Computed values

compound, space group, functional, average Bi-site bond length (6 nearest neighbors) [angstrom]
Bi4Se3Te3, C2, PBEsol, 3.112
TaNb5Bi6, Cm, r2SCAN, 2.881
monoclinic Bi1 Sb3 Se2 Te4, Pm, PBE+D3(BJ), 3.048
Co5BiO12, C2/m, PBE+D3(BJ), 2.148